First-principles data

Calculations on an adsorbate layer of CN on CoSi2(111) with Si termination (cell cross-section 1.12 nm^2) with rev-vdW-DF2 (remark: not checked against measurements) yield an average formation energy ΔE_form per adsorbed species at 0.9 adsorbates/nm², with gaseous CH4, NH3 and H2 as references of 2.51 eV, an average formation energy ΔE_form per adsorbed species at 3.6 adsorbates/nm², with gaseous CH4, NH3 and H2 as references of 2.51 eV, an average formation energy ΔE_form per adsorbed species at 5.4 adsorbates/nm², with gaseous CH4, NH3 and H2 as references of 2.51 eV, an average formation energy ΔE_form per adsorbed species at 8.1 adsorbates/nm², with gaseous CH4, NH3 and H2 as references of 2.55 eV and an average formation energy ΔE_form per adsorbed species at 9.0 adsorbates/nm², with gaseous CH4, NH3 and H2 as references of 2.68 eV.
With rev-vdW-DF2, we obtain for atomic oxygen adsorbed as a layer on Ir(111) (cell cross-section 1.03 nm^2) an integral formation energy per adsorbate at 13.6 nm⁻², referred to gaseous O2 of -1.31 eV.
Calculations on an adlayer of atomic Si on Mo(111) (1.2 nm² cell) with optB88-vdW//rev-vdW-DF2 (remark: lies above a mixture of thinner and denser layers in rev-vdW-DF2) yield a mean reaction energy per adsorbate for forming the adlayer from SiH4(g) and H2(g), at 2.5 nm⁻² of -1.73 eV.
Calculations on an adlayer of SiH on Si-terminated IrSi(011) (axes b < a < c) (1.57 nm² cell) with r²SCAN+rVV10//rev-vdW-DF2 (remark: not checked against measurements; at best metastable in rev-vdW-DF2; lies above a mixture of thinner and denser layers in rev-vdW-DF2) yield a mean reaction energy per adsorbate for forming the adlayer from SiH4(g) and H2(g), at 11.4 nm⁻² of -0.57 eV.
With RPBE//rev-vdW-DF2, we obtain for a layer of adsorbed SiF on Si/Ti-terminated C54-phase TiSi2(131) (lattice parameters a < b < c) (cell cross-section 1.11 nm^2) (remark: not checked against measurements) an average formation energy ΔE_form per adsorbed species at 14.5 adsorbates/nm², with gaseous HF, SiH4 and H2 as references of -0.57 eV and an average formation energy ΔE_form per adsorbed species at 16.3 adsorbates/nm², with gaseous HF, SiH4 and H2 as references of -0.30 eV.
With r²SCAN+rVV10//rev-vdW-DF2, we obtain for SiH adlayer on the Ni-terminated δ-Ni2Si(100) surface (lattice parameters b < a < c) (cell cross-section 1.05 nm^2) (remark: not checked against measurements) a mean reaction energy per adsorbate for forming the adlayer from SiH4(g) and H2(g), at 1.0 nm⁻² of -1.07 eV, a mean reaction energy per adsorbate for forming the adlayer from SiH4(g) and H2(g), at 7.6 nm⁻² of -1.06 eV, a mean reaction energy per adsorbate for forming the adlayer from SiH4(g) and H2(g), at 9.6 nm⁻² of -1.02 eV and a mean reaction energy per adsorbate for forming the adlayer from SiH4(g) and H2(g), at 11.5 nm⁻² of -0.93 eV.
Calculations on oxygen adatom layer on the silicon-terminated Mo5Si3(110) surface (cell cross-section 1.01 nm^2) with r²SCAN+rVV10//rev-vdW-DF2 (remark: not checked against measurements; the surface itself rearranges; at best metastable in rev-vdW-DF2) yield an integral formation energy per adsorbate at 23.9 nm⁻², referred to gaseous O2 of -3.45 eV.
With r²SCAN+rVV10//rev-vdW-DF2, we obtain for an adlayer of IrCp on Al/Ir-terminated IrAl(110) (cell cross-section 1.02 nm^2) (remark: not checked against measurements) a mean formation energy per adsorbate at 1.0 per nm², against Ir(s), CH4(g) and H2(g) of 5.96 eV, a mean formation energy per adsorbate at 2.0 per nm², against Ir(s), CH4(g) and H2(g) of 6.09 eV, a mean formation energy per adsorbate at 2.9 per nm², against Ir(s), CH4(g) and H2(g) of 6.11 eV and a mean formation energy per adsorbate at 3.9 per nm², against Ir(s), CH4(g) and H2(g) of 6.18 eV.
Calculations on an adlayer of Cp on Si-terminated tetragonal WSi2(112) (cell cross-section 1.66 nm^2) with rev-vdW-DF2 (remark: not checked against measurements; the surface itself rearranges; at best metastable in rev-vdW-DF2; a forced packing, past saturation) yield a mean reaction energy per adsorbate for forming the adlayer from CH4(g) and H2(g), at 5.4 nm⁻² of 5.89 eV.
With rev-vdW-DF2, we obtain for an adlayer of NH on Si-terminated NiSi2(111) (1.15 nm² cell) (remark: not checked against measurements; the surface itself rearranges; at best metastable in rev-vdW-DF2) a mean reaction energy per adsorbate for forming the adlayer from NH3(g) and H2(g), at 9.5 nm⁻² of 0.03 eV and a mean reaction energy per adsorbate for forming the adlayer from NH3(g) and H2(g), at 13.0 nm⁻² of 0.22 eV.
Calculations on F adatom layer on CoSi(100) terminated by both Co and Si atoms (cell cross-section 1.17 nm^2) with optB88-vdW//rev-vdW-DF2 (remark: not checked against measurements; the surface itself rearranges; at best metastable in rev-vdW-DF2) yield an integral formation energy per adsorbate at 7.7 nm⁻², referred to gaseous F2 of -3.58 eV.
Calculations on a SiH3 adsorbate layer on Si-terminated PtSi(011), indexed with b < a < c (cell cross-section 1.58 nm^2) with rev-vdW-DF2 (remark: not checked against measurements; the surface itself rearranges; a forced packing, past saturation) yield a mean reaction energy per adsorbate for forming the adlayer from SiH4(g) and H2(g), at 10.8 nm⁻² of 0.17 eV.
With r²SCAN+rVV10//rev-vdW-DF2, we obtain for bromine adatom layer on the silicon-terminated TaSi2(10-12) surface (cell cross-section 1.53 nm^2) (remark: not checked against measurements; the surface itself rearranges; may be far too high, as forms that rebuild the surface were set aside) an integral formation energy per adsorbate at 9.8 nm⁻², referred to gaseous Br2 of -1.57 eV and an integral formation energy per adsorbate at 10.5 nm⁻², referred to gaseous Br2 of -1.48 eV.
Calculations on an adlayer of NH2 on Ni/Si-terminated NiSi(010) (axes b < a < c) (1.16 nm² cell) with optB88-vdW//rev-vdW-DF2 (remark: not checked against measurements; the surface itself rearranges; at best metastable in rev-vdW-DF2; the program warned about an electronic state; may be far too high, as forms that rebuild the surface were set aside) yield a mean reaction energy per adsorbate for forming the adlayer from NH3(g) and H2(g), at 13.9 nm⁻² of -0.22 eV.
With RPBE//rev-vdW-DF2, we obtain for an adlayer of SiH3 on Si-terminated Mo3Si(110) (1.35 nm² cell) (remark: not checked against measurements) a mean reaction energy per adsorbate for forming the adlayer from SiH4(g) and H2(g), at 0.7 nm⁻² of -0.67 eV, a mean reaction energy per adsorbate for forming the adlayer from SiH4(g) and H2(g), at 3.0 nm⁻² of -0.66 eV, a mean reaction energy per adsorbate for forming the adlayer from SiH4(g) and H2(g), at 3.7 nm⁻² of -0.47 eV, a mean reaction energy per adsorbate for forming the adlayer from SiH4(g) and H2(g), at 4.4 nm⁻² of -0.35 eV and a mean reaction energy per adsorbate for forming the adlayer from SiH4(g) and H2(g), at 5.9 nm⁻² of -0.23 eV.
With rev-vdW-DF2, we obtain for an adsorption layer of (CH3)3CN on the (10-11) facet of hexagonal MoSi2 with silicon termination (cell cross-section 1.07 nm^2) (remark: not checked against measurements; the surface itself rearranges; a forced packing, past saturation; may be far too high, as forms that rebuild the surface were set aside) an average formation energy ΔE_form per adsorbed species at 5.6 adsorbates/nm², with gaseous CH4, NH3 and H2 as references of 3.87 eV.
Calculations on C2H5 adlayer on the Al/Rh-terminated RhAl(110) surface (cell cross-section 1.01 nm^2) with r²SCAN+rVV10//rev-vdW-DF2 (remark: not checked against measurements; a forced packing, past saturation) yield a mean reaction energy per adsorbate for forming the adlayer from CH4(g) and H2(g), at 9.9 nm⁻² of 2.36 eV.
With optB88-vdW//rev-vdW-DF2, we obtain for atomic fluorine adsorbed as a layer on Rh(211) (cell cross-section 1.07 nm^2) (remark: lies above a mixture of thinner and denser layers in rev-vdW-DF2) an integral formation energy per adsorbate at 11.2 nm⁻², referred to gaseous F2 of -2.55 eV.
With rev-vdW-DF2, we obtain for an adlayer of atomic H on Ru(10-15) (1.35 nm² cell) an integral formation energy per adsorbate at 0.7 nm⁻², referred to gaseous H2 of -0.63 eV, an integral formation energy per adsorbate at 3.0 nm⁻², referred to gaseous H2 of -0.64 eV, an integral formation energy per adsorbate at 5.9 nm⁻², referred to gaseous H2 of -0.62 eV, an integral formation energy per adsorbate at 8.9 nm⁻², referred to gaseous H2 of -0.58 eV, an integral formation energy per adsorbate at 11.8 nm⁻², referred to gaseous H2 of -0.55 eV and an integral formation energy per adsorbate at 14.8 nm⁻², referred to gaseous H2 of -0.52 eV.
With r²SCAN+rVV10//rev-vdW-DF2, we obtain for an adlayer of MeCp on Al/Sc-terminated Al3Sc(111) (cell cross-section 1.16 nm^2) (remark: not checked against measurements; the surface itself rearranges) a mean reaction energy per adsorbate for forming the adlayer from CH4(g) and H2(g), at 3.4 nm⁻² of 6.25 eV.
With r²SCAN+rVV10//rev-vdW-DF2, we obtain for cyclopentadienyl adsorbates on tungsten (110) (cell cross-section 1.14 nm^2) (remark: not checked against measurements) a mean reaction energy per adsorbate for forming the adlayer from CH4(g) and H2(g), at 0.9 nm⁻² of 3.92 eV, a mean reaction energy per adsorbate for forming the adlayer from CH4(g) and H2(g), at 1.8 nm⁻² of 3.98 eV and a mean reaction energy per adsorbate for forming the adlayer from CH4(g) and H2(g), at 3.5 nm⁻² of 3.96 eV.
Calculations on the N-terminated (10-11) surface of ε-phase TaN with a layer of adsorbed O atoms (cell cross-section 1.12 nm^2) with RPBE//rev-vdW-DF2 (remark: not checked against measurements; the surface itself rearranges; may be far too high, as forms that rebuild the surface were set aside) yield an integral formation energy per adsorbate at 17.9 nm⁻², referred to gaseous O2 of -2.16 eV.
Calculations on F adatom layer on CoAl(110) terminated by both Al and Co atoms (cell cross-section 0.91 nm^2) with rev-vdW-DF2 (remark: not checked against measurements) yield an integral formation energy per adsorbate at 1.1 nm⁻², referred to gaseous F2 of -3.57 eV, an integral formation energy per adsorbate at 4.4 nm⁻², referred to gaseous F2 of -3.75 eV and an integral formation energy per adsorbate at 8.8 nm⁻², referred to gaseous F2 of -3.73 eV.
Calculations on an adsorbate layer of OH on NbSi2(10-12) with Si termination (cell cross-section 1.53 nm^2) with r²SCAN+rVV10//rev-vdW-DF2 (remark: not checked against measurements) yield a mean reaction energy per adsorbate for forming the adlayer from H2O(g) and H2(g), at 0.7 nm⁻² of -1.38 eV, a mean reaction energy per adsorbate for forming the adlayer from H2O(g) and H2(g), at 2.0 nm⁻² of -1.38 eV and a mean reaction energy per adsorbate for forming the adlayer from H2O(g) and H2(g), at 3.9 nm⁻² of -1.29 eV.